Sc6RuTeSe (P-6) by WC (remark: doubtful: it includes the strain energy of another functional's geometry) → mixing energy relative to Sc₆RuSe₂ and Sc₆RuTe₂ in the P-62m structure 5.472 meV atom⁻¹